First-principles data

The etch reaction HfF4(s) + 2 N2H4(g) → HfF4(N2H4)2(g) of bulk solid phase of HfF<sub>4</sub> (space group C2/c) was studied in ωB97M-V//r2SCAN+rVV10 (remark: only r2SCAN+rVV10 has a lab check's verdict), where its overall reaction energy per atom removed equals 0.46 eV. Within r2SCAN molecular dynamics, the recoil ejection of AlCl from the surface of α-Al<sub>2</sub>O<sub>3</sub> (0001) surface after substituting 2 Cl for O at 2.9 per square nanometre, starting from the bare surface (kick along the outward normal to the group fragment of 1 Al and 1 Cl as a whole with ligands that it shared with its neighbours, which has 3 Al-O and 1 Cl-Al bonds to the surface and whose Al lies 2.31 Å below the highest atom, 1.37 nm² cell at 0 K, one trajectory after a recoil of 22.56 eV) is found to have a kinetic energy of the fragment of 1 Al and 1 Cl along the normal (at 6.5 fs) of 20.52 eV, a kinetic energy of the fragment of 1 Al and 1 Cl along the normal (at 13.23 fs) of 16.46 eV, a kinetic energy of the fragment of 1 Al and 1 Cl along the normal (at 20.39 fs) of 12.56 eV, a kinetic energy of the fragment of 1 Al and 1 Cl along the normal (at 29.53 fs) of 9.20 eV, a kinetic energy of the fragment of 1 Al and 1 Cl along the normal (at 39.61 fs) of 7.67 eV and a kinetic energy of the fragment of 1 Al and 1 Cl along the normal (at 50.59 fs) of 6.65 eV. C on Si's site near the interface of nitrided SiO2 on the polar faces of 4H-SiC (1.1 Å into the 4H-SiC from interface 2, the C face, (000-1), of 4H-SiC against nitrided SiO2, at a site bonded to 2 C + 2 N) was studied in DFT-r2SCAN (remark: one site in one model; includes a wider rearrangement of the stack; its rebonding leaves an atom further out short of a bond; the same calculation in HSE06 missed its lab check), where its Fermi level above the 4H-SiC VBM at which charge states +1 and 0 have equal formation energy equals 0.73 eV. Within DFT-HSE06, a titanium-on-aluminum substitution (TiAl) in zinc-blende AlAs (in its lowest form at each charge) (remark: not checked against measurements) is found to have an isotropic elastic dipole in charge state +1 with the Fermi level at the VBM (positive for lattice expansion) of 1.5 eV. Within PBEsol ΔSCF on r2SCAN geometries, the silicon–germanium complex (SiY–GeY) in cubic Y<sub>2</sub>O<sub>3</sub> (charge +2, on the Y site with 6 O at 2.25 to 2.33 Å, atom: Ge with 4 O at 1.78 to 1.82 Å, part of the defect) (remark: such values missed their lab check) is found to have a Ge 2p XPS chemical shift vs. Ge on the Y site (q = +1) of 0.08 eV. Within LAK on r2SCAN geometries, a Zn atom (neighbours O at 1.88, 1.93 and 1.94 Å; nearest metal Ga at 2.84 Å; 2.52 Å from the defect) at an O vacancy (charge +1; the missing O was bonded to 2 Ga and 1 Zn; nearest metals Ga at 1.9 Å, Zn at 2.5 Å, Zn at 2.9 Å, Ga at 3.2 Å and Ga at 3.5 Å) in amorphous Ga-Zn-O with Ga:Zn = 2:1 (remark: not checked against measurements; a learned potential made the glass; the isotropic part lacks core polarization; this form is never the stable one in HSE06) is found to have a zinc-67 isotropic hyperfine constant of 16.7 MHz, a smallest-magnitude principal value of the ⁶⁷Zn hyperfine tensor of 13.3 MHz, an intermediate-magnitude principal value of the ⁶⁷Zn hyperfine tensor of 14.5 MHz and a principal ⁶⁷Zn HFCC (largest in magnitude) of 22.4 MHz. polar Pca2₁ orthorhombic ZrO<sub>2</sub> ((011) film at -3% biaxial strain) was studied in r2SCAN+rVV10, where its mean polar off-site displacement of the anion sublattice from fluorite equals 0.304 Å. the gas-phase reaction Mo(N(CH3)2)4 + cyclo[NHSiH2NHSiH2] → Mo(cyclo[NSiH2NHSiH2])(N(CH3)2)3 + HN(CH3)2 (second reactant: a molecular model of a silazane ring of two Si; surface modeled: silicon nitride) was studied in transition-state theory with Eckart tunneling on ωB97M-V//ωB97X-D3(BJ) (remark: not checked against measurements; a structure keeps a stray imaginary mode), where its log10 of the per-collision reaction probability at 100 °C in the high-pressure limit equals -12.6, its log10 of the per-collision reaction probability at 200 °C in the high-pressure limit equals -11.3, its log10 of the per-collision reaction probability at 300 °C in the high-pressure limit equals -10.4 and its log10 of the per-collision reaction probability at 400 °C in the high-pressure limit equals -9.7. the SiH<sub>2</sub>(GeH<sub>3</sub>)-GeH<sub>3</sub> cluster model of SiGe at the third transition state of silicon–germanium bond scission by OH⁻ in water (1 further explicit water, etchant at 1 mol/L, associative path; at this point: H transfer) was studied in ωB97M-V/SMD//B3LYP-D4, where its IAO partial charge of the central Si equals 0.90 e and its IAO charge q(Ge) of the leaving atom equals -0.08 e. a T-phase (P42/nmc) Hf<sub>0.5</sub>Zr<sub>0.5</sub>O<sub>2</sub> (110) film with 6 layers of metal ions and vacuum on both sides (indexed on a 3.6 × 3.6 × 5.2 Å cell, Hf and Zr in alternate planes, with 1 HF taken up on each face per 26 Å² cell) was studied in r2SCAN+rVV10 (remark: not checked against measurements; it may have no barrier to the lower form; only metastable), where its ΔE above the lowest-energy configuration found for the same film equals 167 meV per cation. Within LAK on r2SCAN geometries, a Ga atom (neighbours O at 1.86, 1.86, 1.88 and 1.90 Å; nearest metal Ga at 2.90 Å; 3.8 Å from the defect) at an O vacancy (charge +1; the missing O was bonded to 2 Ga and 1 Zn; nearest metals Ga at 1.7 Å, Zn at 1.7 Å, Ga at 2.9 Å, Ga at 3.1 Å and Ga at 3.3 Å) in amorphous InGaZnO_x (In/Ga/Zn molar ratio 1/4/1) (remark: not checked against measurements; a learned potential made the glass; the isotropic part lacks core polarization; this form is never the stable one in HSE06) is found to have an isotropic hyperfine parameter for ⁶⁹Ga of 48.6 MHz, a smallest-magnitude principal value of the ⁶⁹Ga hyperfine tensor of 45.5 MHz, a principal value of A(⁶⁹Ga) with the second-largest magnitude of 47.0 MHz and a largest-magnitude principal component of the gallium-69 hyperfine interaction of 53.4 MHz. Within LC-ωPBE, a threefold-coordinated Si atom with one dangling bond and three Si neighbours, near the interface between Al<sub>2</sub>O<sub>3</sub> and Si(001) (0.5 Å into the Si from interface 2, the lower (001) face of Si against Al2O3, total charge 0, reaction: Si• + HCl → Si-Cl + H) (remark: one path at one site in one model; an end point may not be fully relaxed; not checked against measurements) is found to have a reaction energy referenced to isolated reactants, with the products fully separated of 0.36 eV. the elementary step N<sub>2</sub>O* → NO* + N* on EtCp-covered Rh(111) (1.9 EtCp nm⁻²) (1.57 nm² cell) was studied in r2SCAN+rVV10//rev-vdW-DF2 (remark: the same calculation in rev-vdW-DF2 missed its lab check on clean surfaces' barriers; the slab's lower magnetic state isn't used), where its activation energy from the adsorbed reactant equals 0.60 eV, its reverse E<sub>a</sub> relative to isolated adsorbed products equals 2.44 eV and its transition-state energy referenced to the vapour-phase reactant equals -0.46 eV. Within HSE06+D3(BJ), a W vacancy near the amorphous HfO<sub>2</sub>/monolayer WS<sub>2</sub> interface (3.1 Å into the monolayer WS2 from interface 2, at a site bonded to 6 S) (remark: one site in one model; the carrier is trapped on other atoms nearby; this method missed its lab check) is found to have an E(-2/-3) − E<sub>V</sub>, with E<sub>V</sub> of amorphous HfO<sub>2</sub> of 3.15 eV and a CTL (-2/-3) depth below the a-HfO<sub>2</sub> CBM of 2.41 eV. Within DFT-r2SCAN, the Σ5 (310)[001] symmetric tilt grain boundary in bcc Mo (pulled along its normal at 0 K with the lateral lattice held, 52-site bicrystal 5.2 Å across at its narrowest with boundaries 13 Å apart, 520 eV cutoff, strain counted from the clean bicrystal's length) (remark: not fully relaxed) is found to have a maximum void radius under 12% tensile strain, atomic radii not subtracted of 2.8 Å and a largest lateral slip between neighbouring atoms at 12% strain of 0.9 Å. Within r2SCAN+rVV10, a C atom (in a molecule with no bond to the surface; bonded to 2 N) of intact adsorbed 1,3-dimethylimidazol-2-ylidene on OH/H-terminated Si(100)-(2×1) (one of each per dimer, all OH on the same side of the dimer row) (coverage 0.85 per nm²) (remark: the surface is metastable, as it has a lower form; at best metastable, as a reacted form is lower) is found to have a length of the C–N bond of 1.36 Å and a height relative to the topmost heavy atom of the surface before adsorption of 1.9 Å.